formula & symmetry & functional & result \\
\hline
orthorhombic YZr5In6 & Immm, #71 & r2SCAN & density of states at the Fermi level 0.61 per eV per atom \\
orthorhombic CaLa2Ru6P6 & Immm, #71 & r2SCAN & wavelength at the reflectance minimum 530 nm; reflectance at the dip minimum 42 % \\
cubic Mn3GaC & Pm-3m, #221 & r2SCAN & K0 115 GPa \\
triclinic C10H9BrN2O3 & P-1, #2 & r2SCAN+rVV10 & shortest C–C distance 1.38 angstrom; C–Br nearest-neighbor distance 1.89 angstrom \\
La2Ni6B & R-3m & r2SCAN & mean Bader effective charge QB of La 1.24 e; mean Bader effective charge QB of Ni -0.32 e; mean Bader effective charge QB of B -0.54 e \\
PbNdInCl6 & P-31c & r2SCAN+rVV10 shifted to the HSE06 gap & refractive index perpendicular to the c axis at 589 nm 1.99; refractive index n in the crystallographic c direction at λ = 589 nm 1.94 \\
tetragonal Ba2Ni4Ga3Si & P-4m2, #115 & r2SCAN & Vzz at the Ba nucleus -9.16 ×10²¹ V/m²; barium electric field gradient (EFG) asymmetry parameter 0.13; modulus of the barium nuclear quadrupole coupling e²Qq/h 52.3 MHz; max. NQR freq. (Ba) 26.2 MHz; Vzz at the Si nucleus -2.15 ×10²¹ V/m²; silicon electric field gradient (EFG) asymmetry parameter 0.00 \\
orthorhombic La4CoSn8 & Pmm2, #25 & r2SCAN & Vzz at the Co nucleus 2.40 ×10²¹ V/m²; cobalt electric field gradient (EFG) asymmetry parameter 0.36; modulus of the cobalt nuclear quadrupole coupling e²Qq/h 24.3 MHz; max. NQR freq. (Co) 5.14 MHz \\
Hf2Co2Cu & Immm & r2SCAN & heat of formation -0.22 eV/atom \\
Sc4Mg3Co2 & P2/m & r2SCAN & K0 55 GPa \\
orthorhombic MoCo2Ru & Pmm2, #25 & r2SCAN & largest on-site spin moment (sphere-integrated) 1.46 μB \\
tetragonal CaLa2Pt4Ga3 & P-4m2, #115 & r2SCAN & L* (CIELAB colour) 72; redness (a*) -2; b* value 4; chroma C* 4 \\
cubic TiCoPdSn & F-43m, #216 & r2SCAN & net spin moment 0.00 Bohr magnetons per atom \\
VCoRhGa & F-43m & r2SCAN & σ_abs/V for a small spherical nanoparticle in water at λ = 400–700 nm 6.8 μm²/μm³; σ_abs/V for a small spherical nanoparticle in water at λ = 700–1350 nm 3.1 μm²/μm³ \\
orthorhombic Ca3Ni2Ge2 & Pbcm, #57 & r2SCAN & Ni–Ge nearest-neighbor distance 2.43 angstrom; Ca–Ni nearest-neighbor distance 2.86 angstrom; Ca–Ge nearest-neighbor distance 2.91 angstrom \\
La4ZnSe3 & I4/mmm & r2SCAN+rVV10 & L* (CIELAB colour) 67; redness (a*) 3; b* value 24; chroma C* 24 \\